We ran r²SCAN on Rb2PdF2I2 [Pmm2] and found that its theoretical bandgap energy is 0.84 eV.